Calculations on mobile holes (h⁺) in pseudowollastonite-type barium germanate with r2SCAN+SOC (remark: The holes are so heavy that they may hop rather than move in bands, which the calculation assumes) yield a Seebeck coefficient at 300 K (doping 1e+18 per cm³) of 748 μV/K, a Seebeck coefficient at 300 K (doping 1e+19 per cm³) of 550 μV/K, a Seebeck coefficient at 300 K (doping 1e+20 per cm³) of 352 μV/K and a Seebeck coefficient at 300 K (doping 1e+21 per cm³) of 157 μV/K.